r²SCAN predicts that NaYO2 (P63/mmc) (+2% uniaxial strain along [11-20], other dimensions held) has an E_strained − E_unstrained of 3.882 meV/atom and a uniaxial stress (tension positive) of 4.345 GPa.
GGA-PBEsol predicts that Ga2AlSbTe3 (Cm) (on the lattice of Ga2AlAsTe3) has a min. optical phonon freq. at Γ (imag. as negative) of 23.43 cm-1.